First-principles data

crystal	system	method	remark	favoured charge state with the Fermi level at the valence band edge of monoclinic HfO$_2$ [e]	defect charge state favoured when the Fermi level sits at the conduction-band minimum of m-HfO$_2$ [e]
O vacancy plus H close to the interface between monoclinic-phase HfO$_2$(001) and amorphous SiO$_2$	d = 0.7 Å from interface 1 into m-HfO$_2$	HISS	one site in one model; shallow levels aren't counted; the passivant doesn't stay bonded at the defect; includes a wider rearrangement of the stack; its rebonding leaves an atom further out short of a bond; its depth differs with its charge	3	-1